DFT results

IGZO (P2/m, No. 10), O-site S (S$_\text{O}$), cation-ordered cell, O site with 3 In + 1 Zn neighbours and average bond length 2.12 Å, M = 0 μB at charge +4, M = 1 μB at charge +3 by r²SCAN (remark: it has rearranged away from the named sites; one charge is never the lowest (negative U); an unsure charge correction; one vibration describes it poorly; from an extrapolated curve; such values missed their lab check) -> Huang Rhys factor (charge +4, from the geometry of charge +3) 60, Huang Rhys factor (charge +3, from the geometry of charge +4) 100
germanium, substitutional B dopant adjacent to H in an interstitial position (B$_\text{Ge}$–H$_\text{i}$), at the measured lattice, charge 0, C3v symmetry, local vibrational mode: the 2nd highest of 4, 2-fold degenerate by RPBE -> harmonic wavenumber (64-site cell, one k-point) 607 cm-1
monoclinic (P21/c) Hf0.5Zr0.5O2 with Ba on 6.25% of the cation sites and compensating vacancies on 3.12% of the O sites, stress-free, one quasi-random Hf15Zr15Ba2O62 cell by r²SCAN (remark: not checked against measurements) -> mean optical permittivity 4.66
hydroxylated monoclinic ZrO2(-111), with 4.5 bridging OH per nm², tricarbonyl(trimethylenemethane)ruthenium adsorbed on a full inhibitor layer of acetylacetone (enol) (bound by Hacac + OH* → C5H7O2* + H2O; 3.0 per nm²), less one molecule per cell,, 1.33 nm² cell by transition-state theory on r²SCAN+rVV10 (remark: not checked against measurements; the reference layer relaxed to a lower form; with estimated vibrations) -> Arrhenius activation energy of molecular desorption (250 °C) 0.49 eV, log10 of the prefactor of molecular desorption in s⁻¹ (250 °C) 17.6, log10 of the rate constant of molecular desorption in s⁻¹ (150 °C) 11.7, log10 of the rate constant of molecular desorption in s⁻¹ (250 °C) 12.8
monoclinic ZrO2(010) between TiN(001) electrodes, Zr atom (bonded to 6 O at 1.99 to 2.35 Å and 1 N at 2.62 Å; 2.7 Å into the monoclinic ZrO2(010) from the electrode's outer plane) in a stack by PBEsol ΔSCF on r²SCAN geometries (remark: atoms' shifts narrowly missed their lab check; one small model of the interface; the stack has a lower, rebuilt form; the stack's own moments are left out; a final state screened by an electron from the metal, up to 1 eV under the poorly screened one; the oxide's binding energies are probably too high) -> difference of the Zr 3d binding energy from that of gaseous ZrF4 (the solid's counted from the Fermi level, and the gas's from the vacuum level) -8.88 eV
neutral In atom interacting with a neutral Te atom in vacuum, best candidate found for the electronic ground state by scalar-relativistic r²SCAN -> highest occupied orbital energy (1.4 Å apart) -4.04 eV, highest occupied orbital energy (1.5 Å apart) -4.37 eV, highest occupied orbital energy (1.6 Å apart) -4.66 eV, highest occupied orbital energy (1.8 Å apart) -5.16 eV, highest occupied orbital energy (2 Å apart) -5.57 eV, highest occupied orbital energy (2.2 Å apart) -5.88 eV
a-Si$_3$N$_4$ slab terminated by NH$_2$ (4.3 nm⁻²) and NH (4.3 nm⁻²), reaction [CHO2]* + Ru(EtCp)2 → EtCp* + [CHO2]Ru(EtCp) (Ru(EtCp)2 = bis(ethylcyclopentadienyl)ruthenium) at a full inhibitor layer of HCOOH (bound by HCOOH + NH2* → CHO2* + NH3; 4.3 per nm²), less one molecule per cell,, 1.16 nm² supercell by optB88-vdW//r²SCAN+rVV10 (remark: not checked against measurements; its edge-sharing tetrahedra may be unusually reactive; one patch of a glass that a learned potential made; the slab has a lower form) -> reaction energy (from the separated reactants to the adsorbed products) 1.78 eV, reaction energy (from the separated reactants to the separated products) 2.48 eV
the Σ73 (11 5 0)[001] symmetric tilt grain boundary in bcc W by r²SCAN (remark: not checked against measurements) -> work of separation to the crystal's plain, relaxed faces 5.06 J/m², work of cleaving the perfect crystal on the boundary's planes 8.11 J/m²
TiAl (P4/mmm), S trapped at a vacancy of Al, S next to 8 Ti and 4 Al by r²SCAN (remark: not checked against measurements; run without spin, though r2SCAN would give the crystal moments) -> binding energy of interstitial S to the vacancy (positive if they attract, without zero-point energy) 3.22 eV, binding energy of interstitial S to the vacancy (positive if they attract, with zero-point energy) 3.27 eV
amorphous InGaZnO_x (In/Ga/Zn molar ratio 3/1/2), O atom (bonded to 4 Zn; 3.43 Å from the defect) at an O vacancy (charge 0; the missing O was bonded to 2 In and 2 Zn; nearest metals Zn at 1.7 Å, In at 2.0 Å, Zn at 2.3 Å, In at 2.5 Å and In at 3.2 Å) by HSE06 on r²SCAN geometries (remark: such values missed their lab check; a learned potential made the glass; it may ionize in a larger cell) -> quadrupole coupling C_Q of ¹⁷O -2.54 MHz
gas-phase reaction SiEt4 → SiHEt3 + C2H4 by r²SCAN-D4//PBE0-D3(BJ) (remark: not checked against measurements) -> reaction enthalpy at 298 K 133.8 kJ/mol
zinc-blende AlAs (F-43m), interstitial W by HSE (remark: a lower state may be missing; this method missed its lab check on levels) -> zero phonon line (hole capture at charge 0) 1.13 eV, relaxation energy (hole capture at charge 0) 0.18 eV, mean phonon energy (hole capture at charge 0) 39 meV, lower bound on the Huang Rhys factor (hole capture at charge 0) 4.7, classical barrier to nonradiative capture (hole capture at charge 0) 1.21 eV, emission peak if radiative (hole capture at charge 0) 0.95 eV
4H-silicon carbide, C-site Cr (Cr$_\text{C}$), site 2a, first shell 4 × Si at 1.89 Å on average, μ$_i$ = μ$_i$(elemental) by rev-vdW-DF2 with HSE06 band edges (remark: not checked against measurements) -> formation energy with Fermi level in mid gap 6.13 eV, most stable charge with Fermi level in mid gap 1 e
clean Cu(111) vs. amorphous HfO$_2$ with 6.7 OH/nm², initial uptake of dichlorobis(cyclopentadienyl)hafnium after the inhibitor bis(dimethylamino)dimethylsilane (100 Pa; a layer with a one-molecule gap in each cell wherever it stays), precursor gas at 10 Pa by transition-state theory on optB88-vdW//r²SCAN+rVV10 (no better than guessing on published processes) (remark: r2SCAN+rVV10 missed its lab check on sticking probabilities; first steps on ideal surfaces, not a film's selectivity; one patch of a glass that a learned potential made; the limits are for a further step that takes 1 s or no time; this approach missed its lab check on selectivity; uptake on Cu(111) may be too high; uptake on HfO2 is rough) -> lower limit of log10 of the uptake rate on Cu(111) over that on HfO2 (150 °C) -9.2, lower limit of log10 of the uptake rate on Cu(111) over that on HfO2 (250 °C) -10.7, lower limit of log10 of the uptake rate on Cu(111) over that on HfO2 (350 °C) -5.9, upper limit of log10 of the uptake rate on Cu(111) over that on HfO2 (150 °C) 1.9, upper limit of log10 of the uptake rate on Cu(111) over that on HfO2 (250 °C) 1.4, upper limit of log10 of the uptake rate on Cu(111) over that on HfO2 (350 °C) 1.0
α-quartz SiO2 (P3221), B on Si's site next to F on O's site, charge 0 by r²SCAN (remark: such values missed their lab check) -> initial-state O 1s binding-energy shift from the perfect crystal (one atom 3.2 Å from the defect's centre) -0.05 eV, initial-state Si 2p binding-energy shift from the perfect crystal (mean over 2 atoms 3.3 Å from the defect's centre) -0.02 eV, initial-state O 1s binding-energy shift from the perfect crystal (one atom 3.4 Å from the defect's centre) 0.19 eV, initial-state O 1s binding-energy shift from the perfect crystal (one atom 3.6 Å from the defect's centre) -0.08 eV, initial-state O 1s binding-energy shift from the perfect crystal (one atom 3.8 Å from the defect's centre, the lower in value of 2 sorts there) -0.03 eV, initial-state O 1s binding-energy shift from the perfect crystal (one atom 3.8 Å from the defect's centre, the higher in value of 2 sorts there) 0.13 eV
gaseous SiEt2Cl, name: chlorodiethylsilicon by CCSD(T)//ωB97X-D3(BJ) (remark: not checked against measurements) -> vertical ionization energy 7.66 eV, adiabatic ionization energy 6.56 eV, vertical electron affinity 0.85 eV, anion vertical detachment energy 2.30 eV
gas-phase ligand exchange between MoF$_6$ and BCl$_3$ to form MoClF$_5$ and BCl$_2$F by ωB97X-D3(BJ) -> transition-state entropy at 298 K and 1 bar (relative to the separated reactants, singlet path, step 2 of 2) -162.8 J/(mol K), zero-point contribution to the transition-state enthalpy (relative to the separated reactants, singlet path, step 2 of 2) 4.7 kJ/mol
reaction TiI4* + AlCl3* → AlCl3I* + TiI3* on the Al-terminated Al3Ti(110) surface by harmonic transition-state theory on rev-vdW-DF2 (remark: this method missed its lab check on barriers; the program warned about an electronic state; only an estimate, as no saddle converged) -> log10 of the forward rate constant in s⁻¹ (200 °C, per site at unit coverages) -2.4, log10 of the forward rate constant in s⁻¹ (300 °C, per site at unit coverages) 0.3, log10 of the forward rate constant in s⁻¹ (400 °C, per site at unit coverages) 2.2, log10 of the backward rate constant in s⁻¹ (300 °C, per site at unit coverages) 6.2
reaction of surface-bound NH$_2$ with one oxygen adatom that leaves NH and OH adsorbed on the Mo/N-terminated (001) face of beta-phase Mo$_2$N by harmonic transition-state theory on RPBE//rev-vdW-DF2 -> log10 of the forward rate constant in s⁻¹ (200 °C, per site at unit coverages) 3.7, log10 of the forward rate constant in s⁻¹ (300 °C, per site at unit coverages) 5.3, log10 of the forward rate constant in s⁻¹ (400 °C, per site at unit coverages) 6.5, log10 of the backward rate constant in s⁻¹ (300 °C, per site at unit coverages) 6.0
polar orthorhombic (Pca21) Hf0.75Zr0.25O2 with uncompensated vacancies on 1.56% of the O sites, stress-free, one quasi-random Hf24Zr8O63 cell, uniform polarization reversal with oxygen crossing the cation planes, through Pbcm by HSE06 on r²SCAN+rVV10 geometries (remark: not checked against measurements) -> switching barrier 183.5 meV per formula unit
the gas-phase reaction SbCl2I → SbCl2 + I by CCSD(T)//PBE0-D3(BJ) -> bond dissociation enthalpy at 298 K 205.8 kJ/mol
a-In-Zn-O (cation ratio In:Zn = 1:1), hydroxyl's O at an O vacancy holding two H (charge +2) by HSE06 ΔSCF on r²SCAN geometries (remark: a learned potential made the glass; without the cell's charged background, about 0.2 eV higher per unit of positive charge; some sites aren't minima in HSE06) -> core-level O 1s binding-energy shift (relative to its element's mean in the defect-free film, mean over 4 sites) 1.52 eV, core-level O 1s binding-energy shift (relative to its element's mean in the defect-free film, lowest of 4 sites) 1.35 eV, core-level O 1s binding-energy shift (relative to its element's mean in the defect-free film, highest of 4 sites) 1.92 eV
gas-phase reaction PbH2 → Pb + H2 by transition-state theory on ωB97M(2)//PBE0-D3(BJ) (remark: not checked against measurements; the products need a change of spin) -> log10 of the high-pressure rate constant in s⁻¹ (200 °C) 2.5, log10 of the high-pressure rate constant in s⁻¹ (300 °C) 4.4, log10 of the high-pressure rate constant in s⁻¹ (400 °C) 5.7
a shorted capacitor of wurtzite GaN (0001) between Cu(111) electrodes, 8 cation planes thick, fcc Cu strained to fit the film, abrupt single-domain model, planes counted from the interface that the polarization points away from by r²SCAN+rVV10 (remark: not checked against measurements) -> mean cation Bader charge in cation plane 1 1.59 e, mean cation Bader charge in cation plane 2 1.62 e, mean cation Bader charge in cation plane 3 1.62 e, mean cation Bader charge in cation plane 4 1.62 e, mean cation Bader charge in cation plane 5 1.62 e, mean cation Bader charge in cation plane 6 1.62 e